DFT results

| crystal | space group | case | experiment | theory | result |
|---|---|---|---|---|---|
| SrI₂Br₄ | I4/mcm | - | - | r2SCAN+rVV10 | density 4.33 g/cm³; cohesive energy 2.54 eV/atom |
| Mg₃SeS₂ | Cc | - | - | DFT-r2SCAN | density 2.51 g/cm³; energy above competing phases 27 meV/atom; cohesive energy 3.84 eV/atom |
| strontium lanthanum scandium oxide Sr₂LaScO₅ | C2 | - | - | DFT-r2SCAN | density 5.22 g/cm³; energy above competing phases 39 meV/atom |
| SrLaMnSbO₆ | Pc | - | - | r2SCAN+U | density 6.25 g/cm³; energy above competing phases -23 meV/atom |
| yttrium titanium oxide Y₂TiO₅ | P2₁/m | - | - | r2SCAN+rVV10 | density 4.80 g/cm³; cohesive energy 7.26 eV/atom |
| copper iron tungsten sulfide Cu₂Fe₂WS₅ | P1 | - | - | r2SCAN+rVV10 | density 5.66 g/cm³; energy above competing phases 124 meV/atom; cohesive energy 4.67 eV/atom; states at Fermi level 0.24 per eV per atom |
| Pd-Au compound Pd₃Au₈ | C2/m | - | - | DFT-r2SCAN | density 17.08 g/cm³; energy above competing phases -3 meV/atom; cohesive energy 3.71 eV/atom; states at Fermi level 0.26 per eV per atom |
| bismuth manganese oxide Bi₂MnO₄ | P2₁/c | - | - | DFT-r2SCAN | density 7.97 g/cm³; energy above competing phases 122 meV/atom; cohesive energy 4.14 eV/atom |
| tin sulfide Sn₉S₁₉ | R3m | without spin polarization | - | r2SCAN+rVV10 | density 3.82 g/cm³; cohesive energy 3.64 eV/atom |
| Pd₁₂GeSi₅ | P6̄2m | - | - | DFT-PBEsol | density 9.81 g/cm³; energy above competing phases 1 meV/atom; states at Fermi level 0.18 per eV per atom |
| Ca2CuSe3 | P3m1 | - | - | DFT-r2SCAN | density 4.39 g/cm³; energy above competing phases 27 meV/atom; cohesive energy 4.20 eV/atom; states at Fermi level 0.26 per eV per atom |
| Cu20Fe2O13 | C2 | - | - | r2SCAN+U | density 5.69 g/cm³; energy above competing phases 40 meV/atom |
| Co-Rh compound Co₃Rh₅ | C2/m | - | - | DFT-PBEsol | density 11.33 g/cm³; energy above competing phases 108 meV/atom; states at Fermi level 1.20 per eV per atom |
| FeTaO4 | C2/m | - | - | r2SCAN+U+rVV10 | density 6.55 g/cm³; energy above competing phases 30 meV/atom |
| scandium silver antimonide Sc₂Ag₃Sb₃ | R3c | - | - | r2SCAN+rVV10 | density 6.87 g/cm³; energy above competing phases 107 meV/atom; cohesive energy 3.75 eV/atom; states at Fermi level 0.09 per eV per atom |
| K-Rh compound K₃Rh₂ | P1̄ | - | - | DFT-r2SCAN | density 2.17 g/cm³; energy above competing phases 91 meV/atom; cohesive energy 2.60 eV/atom; states at Fermi level 0.99 per eV per atom |
| Sb₂F₅ | C2 | - | - | r2SCAN+rVV10 | density 4.95 g/cm³ |
| calcium copper oxide Ca₃Cu₄O₇ | Cmmm | - | - | r2SCAN+U | density 4.91 g/cm³; energy above competing phases 25 meV/atom |
| aluminum niobium iridium telluride AlNbIrTe₅ | P2₁/m | - | - | r2SCAN+rVV10 | density 7.12 g/cm³; energy above competing phases 42 meV/atom; cohesive energy 4.30 eV/atom; states at Fermi level 0.20 per eV per atom |
| NbAs₃O₃ | P1̄ | without spin polarization | - | r2SCAN+rVV10 | density 5.15 g/cm³; cohesive energy 5.03 eV/atom; states at Fermi level 0.009 per eV per atom |
| magnesium scandium titanium sulfide Mg₄Sc₃Ti₅S₁₆ | R3̄m | - | - | DFT-r2SCAN | density 2.85 g/cm³; energy above competing phases 45 meV/atom; cohesive energy 4.96 eV/atom; states at Fermi level 0.29 per eV per atom |
| strontium cobalt ruthenium silicide Sr₆CoRuSi | P1̄ | - | - | DFT-r2SCAN | density 3.45 g/cm³; cohesive energy 2.98 eV/atom; states at Fermi level 0.63 per eV per atom |
| hafnium molybdenum arsenide Hf₃MoAs₆ | P2₁/m | without spin polarization | - | r2SCAN+rVV10 | density 9.71 g/cm³; cohesive energy 5.16 eV/atom; states at Fermi level 0.291 per eV per atom |
| NiAs-type NiTe | - | - | density 8.37 g/cm³ (NiAs type, X-ray density, X-ray powder diffraction), cohesive energy 660 kJ/mol (heats of formation) | r2SCAN+rVV10 | density 8.52 g/cm³; cohesive energy 3.84 eV/atom; states at Fermi level 0.623 per eV per atom |
| ScGe₂As₄ | P3̄m1 | - | - | r2SCAN+rVV10 | density 4.92 g/cm³; cohesive energy 3.83 eV/atom; states at Fermi level 0.239 per eV per atom |
| Zn4MnO5 | R3m | - | - | r2SCAN+U | density 5.45 g/cm³ |
| TiTcO4 | P2/c | - | - | r2SCAN+U | density 5.47 g/cm³; energy above competing phases 31 meV/atom |
| gallium titanium oxide Ga₅TiO₄ | C2/m | - | - | DFT-r2SCAN | density 5.29 g/cm³; energy above competing phases 53 meV/atom; cohesive energy 4.68 eV/atom; states at Fermi level 0.11 per eV per atom |
| PdAs₂S₄ | P3 | - | - | r2SCAN+rVV10 | density 3.63 g/cm³; energy above competing phases 76 meV/atom; cohesive energy 3.45 eV/atom |
| Sr₃CaH₆F₂ | F4̄3m | - | - | DFT-r2SCAN | density 3.06 g/cm³; energy above competing phases 34 meV/atom; cohesive energy 3.46 eV/atom |
| Ba-Pt-In compound BaPt₅In₂ | Cmc2₁ | - | - | DFT-r2SCAN | density 13.44 g/cm³; energy above competing phases 73 meV/atom; cohesive energy 5.02 eV/atom; states at Fermi level 0.45 per eV per atom |
| zinc niobium nitride ZnNbN | P3m1 | - | - | DFT-r2SCAN | density 7.30 g/cm³; energy above competing phases 299 meV/atom; cohesive energy 4.82 eV/atom; states at Fermi level 0.49 per eV per atom |